DFT results

## cubic CdZn₃Te₄ (#215)
LAK results
remark: doubtful: it includes the strain energy of another functional's geometry
ZnTe–CdTe mixing energy (R3m endmembers as reference): 12.78 meV/atom